DFT results

| formula | system | functional | remark | result |
|---|---|---|---|---|
| amorphous Al2O3 with 7.2 OH per nm² | MoCl5 adsorbed on a full inhibitor layer of methanesulfonic acid (bound by MeSO3H + OH* → CH3SO3* + H2O; 3.6 per nm²), less one molecule per cell,, 1.11 nm² cell | rev-vdW-DF2//r²SCAN+rVV10 | not checked against measurements; includes a rearrangement of the surface; one patch of a glass that a learned potential made; the adsorbed precursor has a lower state, perhaps behind a barrier; the slab has a lower form | molecular adsorption energy (negative if bound) -0.91 eV |
| the gas-phase reaction [BaMe2]2 → 2 BaMe2 | - | r²SCAN-D4//PBE0-D3(BJ) | not checked against measurements | dissociation enthalpy at 298 K 201.2 kJ/mol |
| gas-phase reaction Nb(OMe)5 → Nb(OMe)4 + OMe | - | PBE0-D3(BJ) | not checked against measurements | bond dissociation enthalpy at 298 K 354.7 kJ/mol; reaction entropy at 298 K and 1 bar 189 J/(mol K) |
| SiO2 on Si(001) under 1.5% biaxial tension | O atom (bonded to 2 Si at 1.62 to 1.69 Å with an angle of 120°; 3.3 Å from the defect's centre; 0.5 Å into the Si from the interface) at a Si dangling bond (backed by three Si, a model of the Pb1 centre) (charge +1; 1.4 Å into the Si from the interface) in a stack | HSE06 ΔSCF | atoms' shifts narrowly missed their lab check; one small model of the interface | core-level O 1s binding-energy shift (relative to the same atom without the defect) 0.55 eV |